First-principles data

| Compound | Space group | Case | Theory | Remark | Result |
|---|---|---|---|---|---|
| heavily doped Ge (Fd-3m) with P substituting for 0.463% of the host atoms (2.0×10²⁰ cm⁻³) | - | periodic array of neutral dopants, at the undoped r2SCAN lattice, no spin-orbit coupling, conduction band edge taken at L | r2SCAN meta-GGA | not checked against measurements | number of conduction electrons per impurity atom 1 |
| Ru (0001), bare | - | reaction TiCl4 → TiCl3* + Cl* at a full inhibitor layer of bis(dimethylamino)dimethylsilane (bound by SiMe2(NMe2)2 → SiC6H17N2* + ½ H2; 1.9 per nm²), less one molecule per cell,, 1.57 nm² cell | r²SCAN+rVV10 | - | qB(reacting Ru, TS) from Bader charge analysis 0.06 e; qB(reacting Ti, TS) from Bader charge analysis 1.68 e; qB(reacting Cl, TS) from Bader charge analysis -0.59 e |
| amorphous In-Ga-O with In:Ga = 3:1 | - | Ga atom (bonded to 4 O; 3.19 Å from the defect) at interstitial H (charge -1; as a hydroxyl; nearest metals In at 2.5 Å, In at 2.5 Å, In at 2.8 Å, In at 3.0 Å and In at 3.1 Å) | r2SCAN meta-GGA | such values missed their lab check; a learned potential made the glass; it may ionize in a larger cell; metals trap two of the electrons, and in HSE06 such forms are almost never as stable as charge +1; includes a lasting rearrangement of the glass; the sign means little, as η is near 1 | ⁷¹Ga quadrupolar coupling constant C_Q 17.9 MHz; EFG asymmetry parameter η 0.95 |
| molybdenum | Im-3m | unsupported (111) film with a thickness of 0.18 nm, made, 2 atomic layers, 300 K, current along [10-1] | PBEsol on rescaled r²SCAN geometries | not checked against measurements; gapped, so only thermal carriers conduct and the value is very unsure | ballistic conductance per unit width 0.000 G₀/nm; specific ballistic conductance Gb/A 0.000 ×10¹⁵ S/m²; per-area ballistic conductance ratio (G/A)/(G/A)_bulk 0.000; (σ/τ)/(σ/τ)_bulk at equal constant τ 0.000 |
| 4H-SiC(0001), with one OH on each top Si atom | - | reaction O-H* + HfCl4 → O-HfCl3* + HCl (first ligand exchange), 0.98 nm² cell | rev-vdW-DF2//r²SCAN+rVV10 | r2SCAN+rVV10 missed its lab check on barriers; on the hexagonally stacked one of this polytype's two terraces | energy barrier measured from the adsorbed state 0.25 eV; ΔE‡ measured from the infinitely separated reactants -0.59 eV; reverse barrier height with respect to the products in their adsorbed state 0.61 eV; overall activation energy, largest rise from any state to a later one, with desorption included 0.35 eV |
| Co(C3H5O3)(H2O)5⁺ (aq) | - | octahedral, quartet, ligand bound by 1 carboxyl O, protonated at alcohol O; ligand, in any protonation state: L-lactate | B3LYP-D4/C-PCM with no outer waters | - | highest ν_harm 3827 cm-1 |
| free-standing (100) slab of polar orthorhombic (Pca21) ZrO2 with 6 cation layers | - | polar axis c, with 1 HCl taken up on each face per 26 Å² cell | r²SCAN on r²SCAN+rVV10 geometries | not checked against measurements | surface energy per unit area (mean of both faces, relative to the crystal and free HCl at 0 K) 0.6 J m-2; energy measured from the monoclinic (P21/c) bulk and a reservoir of free HCl at 0 K 203.4 meV per cation; relative energy of the parent bulk polymorph, referenced to bulk monoclinic P21/c 50.0 meV per cation; total-energy change on adsorption per HCl added to the pristine slab (negative if stabilizing) -1.497 eV |
| ZrTi2Ga4 | I4/mmm | r2SCAN structure | r²SCAN + spin-orbit coupling | - | ballistic conductance per unit area across the (001) plane 0.742 ×10¹⁵ S/m²; ballistic conductance per unit area across the (100) plane 0.469 ×10¹⁵ S/m²; ballistic conductance per unit area across the (110) plane 0.444 ×10¹⁵ S/m²; ballistic conductance per unit area across the (101) plane 0.627 ×10¹⁵ S/m²; ballistic conductance per unit area across the (111) plane 0.585 ×10¹⁵ S/m² |
| monoclinic hafnia | - | hydrogen–scandium defect pair (H_i–Sc_Hf), net spin 1 μB at charge -1 and 0 μB at charge -2 | HSE06 hybrid DFT | one charge is never the lowest (negative U); the pair isn't bound at some charges; such energies were too low in their lab check | vertical optical transition energy for electron ionization at q = -2 4.47 eV |
| amorphous Al2O3 between Ru(0001) electrodes | - | mean line of the regular Al atoms 3 to 5.5 Å from the metal in the amorphous Al2O3 in a stack | r²SCAN ΔSCF | one small model of the interface; the stack has a lower, rebuilt form; the oxide's binding energies are probably too high | Fermi-level-referenced Al 2p binding energy (calibrated with one measured line) 74.80 eV |
| a-InGaZnO4 model prepared by cooling at 3 K/ps | - | In atom (bonded to 5 O; 3.20 Å from the defect) at an O vacancy holding one H (charge -1; as H on metal; the missing O was bonded to 1 In and 2 Ga; nearest metals Ga at 1.6 Å, In at 1.6 Å, Ga at 2.2 Å, In at 3.1 Å and Ga at 3.6 Å) | HSE06 on r²SCAN geometries | such values missed their lab check, which had only other elements; a learned potential made the glass; metals trap two of the electrons, and in HSE06 such forms are almost never as stable as charge +1; the sign means little, as η is near 1 | C_Q (e²qQ/h) of ¹¹⁵In 149 MHz |
| germanium | Fd-3m | under a constant hydrostatic tension of 2 GPa, in tension along [111], other stresses relaxed, stress and strain counted from the hydrostatic state | RPBE | - | true stress at 1% elongation 1.05 GPa; true stress at 2.5% elongation 2.50 GPa; true stress at 5% elongation 4.62 GPa; true stress at 7.5% elongation 6.31 GPa; true stress at 10% elongation 7.54 GPa; true stress at 12.5% elongation 8.33 GPa |